DFT results

CHCHO on the (111) surface of molybdenum; r²SCAN+rVV10//rev-vdW-DF2 (remark: the same calculation in rev-vdW-DF2 missed its lab check); E_f [CH4(g)/H2O(g)/H2(g) reference]: 1.13 eV
reaction TiBr4* + Si* → TiBr3* + SiBr* on Si-terminated C49-TiSi2(021) (axes a < c < b); harmonic transition-state theory on r²SCAN+rVV10//rev-vdW-DF2 (remark: the same calculation in rev-vdW-DF2 missed its lab check on barriers; the surface itself rearranges; the path may rise further; only an estimate, as no saddle converged); log10(k_rev/s⁻¹) at 300 °C, per site at unit coverages: -1.3
Sc–O bond cleavage in Sc(OH)F(H2O)-OSc(OH)2(H2O) (a cluster model of Sc2O3) by HF together with H3O⁺ in aqueous solution, route starting with metal binding of the new group, in 1 M pre-associated etchant with 3 extra explicit solvent waters; ωB97M-V/C-PCM//B3LYP-D4 (remark: this method missed its lab check; the metal has fewer neighbors than in many solids, so may react far more easily than its film; the metal may hold too few waters; ωB97M-V's barriers on metals are below measured ones; forms with a further bridge, which can be much lower, were left out); ΔG‡ at 25 °C (maximum rise in G from the reactants or any prior minimum): 58.1 kJ mol⁻¹; log₁₀(k_TST/s⁻¹) per bond (25 °C, [preassociated etchant] = 1 M): 2.6
amorphous In-Zn mixed oxide with a molar In-to-Zn ratio of 5:1, In atom (bonded to 6 O; 3.72 Å from the defect) at interstitial H (charge -1; as H on metal; nearest metals In at 1.9 Å, In at 1.9 Å, Zn at 2.8 Å, Zn at 2.9 Å and In at 3.1 Å); r2SCAN (remark: such values missed their lab check, which had only other elements; a learned potential made the glass; usually not the lowest form at this charge; includes a lasting rearrangement of the glass); ¹¹⁵In quadrupolar coupling constant C_Q: 194 MHz; η (EFG): 0.17
amorphous InGaZnO_x (In/Ga/Zn molar ratio 2/1/1), O atom (bonded to 3 In and 1 Ga; 3.70 Å from the defect) at an O vacancy (charge 0; the missing O was bonded to 3 In and 1 Zn; nearest metals Zn at 1.8 Å, In at 1.9 Å, In at 2.1 Å, In at 2.2 Å and In at 3.6 Å); HSE06 on r²SCAN geometries (remark: such values missed their lab check; a learned potential made the glass; includes a lasting rearrangement of the glass); ¹⁷O quadrupolar coupling constant C_Q: -1.71 MHz
aminated m-HfO2(001) (3.8 μ-NH2 and 3.8 μ-OH per nm²), reaction NH2* + aniline → NHPh* + NH3, supercell area 1.06 nm², p_gas = 10 Pa; transition-state theory on HSE06-D3(BJ)//r²SCAN+rVV10 (remark: r2SCAN+rVV10 missed its lab check on sticking probabilities; the slab has a lower form); Arrhenius activation energy at 250 °C, relative to the adsorbed state: 0.80 eV; log10[k(250 °C)/s⁻¹] for the adsorbed precursor state reacting: 5.3; log10(k_rev/s⁻¹) at 250 °C: 12.3; log10 of the reaction probability at 250 °C: -3.2
gaseous BF3(thf), name: trifluoro(tetrahydrofuran)boron; binary-encounter-Bethe (BEB) theory on Hartree-Fock orbitals with an ωB97M-V threshold (remark: not checked against measurements); maximum total electron ionization cross section σ_max: 14.3 Å²; electron energy at which the ionization cross section peaks: 98 eV
the Σ21 (4-21)[11-2] symmetric tilt grain boundary in diamond-cubic C; PBEsol (remark: not checked against measurements); grain boundary energy: 4.125 J/m2
AsF2⁺ + Cl + 2e⁻ channel in electron ionization of gaseous AsF2Cl; PBE0-D3(BJ)//ωB97X-D3(BJ) (remark: not checked against measurements); thermodynamic threshold energy at 0 K: 12.63 eV
underdense amorphous InGaZnO4 of density 5.53 g/cm³, Ga atom (bonded to 4 O; 2.65 Å from the defect) at interstitial H (charge -1; as H on metal; nearest metals Zn at 1.8 Å, In at 1.9 Å, Ga at 2.6 Å, Zn at 2.7 Å and Ga at 3.4 Å); r2SCAN (remark: not checked against measurements; a learned potential made the glass; usually not the lowest form at this charge; without the cell's charged background, about 0.2 eV higher per unit of positive charge; with the core hole its sign may differ); Ga 1s BE shift (initial state only) vs. mean Ga BE of the defect-free film: 0.24 eV; initial-state chemical shift of the Ga 1s XPS binding energy from the same atom's defect-free value: 0.16 eV
CoAl(110) slab with one F atom substituted at the Al site 2.1 Å below its Al/Co-terminated surface, off-site relaxation of F; RPBE on rescaled rev-vdW-DF2 geometries (remark: the same calculation in rev-vdW-DF2 missed its lab check on pure metals; magnetic, but relaxed without spin); reaction energy for substituting F for Al, consuming HF(g) and yielding ½ H2(g) and Al(s): 5.10 eV; segregation energy relative to the equivalent site 4.1 Å below the surface (negative if this site is favored): -0.42 eV
RhZn (Pm-3m), r2SCAN structure; r²SCAN + spin-orbit coupling; vF (Fermi-surface average): 7.74 ×10⁵ m/s
HfSiO4 (I41/amd), La on Hf's site, charge -1, atom: Si with 4 O at 1.61 to 1.63 Å, 3.1 Å from the defect; PBEsol ΔSCF on r²SCAN geometries (remark: such values missed their lab check; the frozen core may make Si's shifts 10 to 20% too large); binding-energy shift of the Si 2p photoemission peak from its position in the defect-free material: -0.47 eV
Ta-O hydrolysis step in acidic wet etching of Ta2O5 (modeled by the TaO(OH)2-OTaO(OH)2 cluster) with aqueous H3O⁺, hydrolytic pathway, 1 M etchant, 6 added explicit waters; LC-ωPBE-D3(BJ)/SMD//B3LYP-D4 (remark: this method missed its lab check; includes the metal's uptake of water; the metal may hold too few waters; forms with a further bridge, which can be much lower, were left out); G_rel of the reactant complex (RC) at 25 °C, with the infinitely separated reactants set to zero: -113.8 kJ mol⁻¹; Gibbs energy of activation Δ‡G from separated reactants (tantalum–oxygen bond cleavage, T = 25 °C): -9.8 kJ mol⁻¹; free energy of the product complex with respect to the isolated reactants at 25 °C: -64.6 kJ mol⁻¹
tetragonal (P42/nmc) ZrO2 co-doped with 6.25 at.% Ga and 6.25 at.% Nb (cation basis), stress-free, Zr28Ga2Nb2O64 SQS supercell, one configuration; r²SCAN+rVV10; crystallographic density: 6.049 g/cm3
oxygen vacancy (V_O) close to the interface between amorphous SiO2 and amorphous InGaZnO4, 1.3 Å into the amorphous InGaZnO4 from interface 1, total charge 0, reaction: the O vacancy + H2 → 2 H on its cations; HSE06 + transition-state theory with a kT/h prefactor (remark: one path at one site in one model; not checked against measurements); lg(kf/s⁻¹), ZPE-corrected, at 125 °C: 4.5; lg(kf/s⁻¹), ZPE-corrected, at 400 °C: 8.2; common logarithm of the zero-point-corrected back-reaction rate in s⁻¹ at 125 °C: 1.7; common logarithm of the zero-point-corrected back-reaction rate in s⁻¹ at 400 °C: 6.5
β-Ga2O3 (C2/m), K migration by the interstitial mechanism, path: the lowest for long-range travel along one line, charge +1; HSE06 (remark: a rival form or path lies close; not checked against measurements); migration volume ΔVm = ∂Em/∂P: -1.1 Å^3; ∂Em/∂ε_biax in the (001) plane, tensile strain positive: -214 meV/%; strain sensitivity of the diffusion (migration) barrier, ∂Em/∂ε, uniaxial stress along [100], tension positive: -85 meV/%
methylated a-SiO2 (SiOCH model) with 2.8 Si-CH3 and 1.4 OH per nm², reaction MoOF4 → MoOF3* + F* (opening one of the surface's Si-O bonds), 1.45 nm² supercell; r²SCAN+rVV10 (remark: not checked against measurements; one patch of a glass that a learned potential made; the slab may have a lower form); E(adsorbed products) − E(separated reactants): -0.13 eV
paired Gd_Hf and V_O at the 180° DW on (010) in o-HfO2 (Pca2_1), opposite sign of tetragonal distortion in the two domains, no polar-layer offset, local Pbca structure, defect of charge +1 at fractional coordinates (0, 0, 0) and (0.25, -0.25, 0.25) of the paraelectric parent, 3-coordinated oxygen site, wall area 53 Å² per defect, oxygen crosses the cation plane as the wall moves; r²SCAN+rVV10 (remark: not checked against measurements; uncorrected for its images' field, which can attract the wall); energy barrier for the domain wall to step through the defect in the easier direction: 0.886 eV; energy barrier for the DW to step through the point defect, hard direction of motion: 1.019 eV; maximum cumulative energy rise as the domain wall passes the defect, easier direction: 0.977 eV; ΔE_barrier for the DW to pass the defect, overall, harder direction: 1.019 eV
the gas-phase reaction TaF5(OMe2) → TaF5 + Me2O; ωB97M(2)//PBE0-D3(BJ) (remark: not checked against measurements); bond dissociation enthalpy (BDE) at 298 K: 112.2 kJ mol⁻¹
Pd2As (Cmc21), after r2SCAN structural relaxation, unit cell with a < c < b; LAK; a-axis ρ₀λ figure of merit in the constant-mean-free-path approximation: 25.4 ×10⁻¹⁶ Ω m²; resistivity–mean free path product for transport along b, constant-λ approximation: 24.3 ×10⁻¹⁶ Ω m²; ρ₀λ product along c (constant mean free path approximation): 25.9 ×10⁻¹⁶ Ω m²; ρλ (constant λ, from direction-averaged σ): 25.2 ×10⁻¹⁶ Ω m²
gaseous RuH(CO)2, name: dicarbonylhydridoruthenium; binary-encounter-Bethe (BEB) theory on Hartree-Fock orbitals with an ωB97M-V threshold (remark: not checked against measurements; Hartree-Fock's electronic state may differ from DFT's); rate coefficient for ionization by electron impact (Maxwell–Boltzmann distribution, k_BT_e = 2 eV): 5e-16 m³/s; rate coefficient for ionization by electron impact (Maxwell–Boltzmann distribution, k_BT_e = 3 eV): 3.1e-15 m³/s; rate coefficient for ionization by electron impact (Maxwell–Boltzmann distribution, k_BT_e = 5 eV): 1.7e-14 m³/s; rate coefficient for ionization by electron impact (Maxwell–Boltzmann distribution, k_BT_e = 10 eV): 8e-14 m³/s
diamond cubic Si (Fd-3m), interstitial Zr, in its lowest form at each charge; HSE06 (remark: the spin is unsure); donor level (0/+) above Ev: 0.85 eV; pressure coefficient of the (+1/0) transition level relative to the valence band maximum: -17 meV/GPa; rate of change with pressure of EC − ET for the (+1/0) level: -1 meV/GPa; vs lab value: Si (Fd-3m): defect level below the conduction band 0.42 eV (single crystal, for Zr, donor, interstitial, DLTS)
polar orthorhombic (Pca21) ZrO2 with Sr on 3.12% of the cation sites and compensating vacancies on 1.56% of the O sites, clamped to the polar phase's (111) plane at +1% biaxial strain, in its own lowest orientation, one quasi-random Zr31SrO63 cell; LDA (remark: not checked against measurements); smallest pseudocubic lattice constant: 5.042 Å; second-longest pseudocubic lattice parameter: 5.069 Å; largest of the three pseudocubic cell lengths: 5.243 Å
adsorbed CHCCHCC on Al/Ni-terminated NiAl(110); r²SCAN+rVV10//rev-vdW-DF2 (remark: the same calculation in rev-vdW-DF2 missed its lab check); ΔE_form (ref. CH4(g) and H2(g)): 8.51 eV
nitrided SiO2 on Si(001), Si atom (bonded to 4 O at 1.60 to 1.63 Å; bonded to the added O; 2.2 Å into the amorphous SiO2 from the interface) at an N dangling bond (backed by two Si) with O in place of the N (charge 0; 1.9 Å into the amorphous SiO2 from the interface) in a stack; HSE06 ΔSCF (remark: atoms' shifts narrowly missed their lab check; one small model of the interface; the frozen core made Si's shifts 12% too large in test molecules; includes this model's interface dipole); Si 2p core-level shift relative to the mean binding energy inside defect-free Si: 3.86 eV
Si(001)-2×1 surface with a single subsurface Sn atom beneath the reactive site, otherwise clean, reaction Cl* + H* → HCl(g) (recombinative desorption) at the two atoms of one dimer (Si-Cl and Si-H), 2.36 nm² surface cell; RPBE//r²SCAN+rVV10 (remark: not checked against measurements); reaction energy to the separated products: 2.28 eV; reaction energy with products still adsorbed: 2.32 eV; desorption energy of the gaseous product: -0.04 eV
an O vacancy in amorphous In-Ga-Zn oxide (In:Ga:Zn = 3:1:2), 168-atom sample no. 5, Fermi level at the conduction band minimum, against ½O2; HSE06 (relaxed in HSE06) (remark: a learned potential made the glass; not checked against measurements); lowest defect formation energy over all sites, charge state +2: 1.91 eV; lowest defect formation energy over all sites, charge state 0: 2.39 eV
the gas-phase dissociative ionization e⁻ + InMe(NHMe) → InMe + NHMe⁺ (rearranged) + 2 e⁻; r²SCAN-D4//ωB97X-D3(BJ) (remark: not checked against measurements); thermodynamic threshold energy at 0 K: 7.51 eV
reaction of [Fe(H2O)6]³⁺ with C2H2N3⁻ in water to give [Fe(C2H3N3)(OH)(H2O)4]²⁺ and H2O, ligand, in any protonation state: 1,2,4-triazole; r²SCAN-D4/SMD//B3LYP-D4 with no outer waters (remark: the same calculation in ωB97M-V/SMD missed its lab check; the method's mean absolute error on like measurements is 8.8 log units); common logarithm of the equilibrium binding constant at 25 °C: 24.6
the aqueous equilibrium [InCl3(H2O)3] + Cl⁻ ⇌ [InCl4(H2O)2]⁻ + H2O; ωB97M-V/SMD//B3LYP-D4 with no outer waters (remark: this method missed its lab check; the method's mean absolute error on like measurements is 8.1 log units); common logarithm of the equilibrium binding constant at 25 °C: 8.0; ΔrG° at 25 °C: -45.7 kJ mol⁻¹
clean RuAl(110), surface Al atom (bonded to 6 Ru and 4 Al, and to 2 Co of the adsorbate; 0.1 Å below the adsorbate-free surface's top heavy atom) beside reacted dicobalt hexacarbonyl tert-butylacetylene (split into C10H9Co2O4 (on Al and Ru), 2 × CO (on Ru) and H (on Ru)), coverage = 1.00/nm2; r²SCAN ΔSCF on r²SCAN+rVV10 geometries (remark: its lab check passed, but had no case like this; other products may be lower); XPS chemical shift of Al 2p3/2 from the substrate component: 0.39 eV; Al 2p3/2 initial-state shift vs. the substrate line: 0.41 eV; core-hole screening contribution to the Al 2p3/2 BE shift relative to the substrate signal: -0.02 eV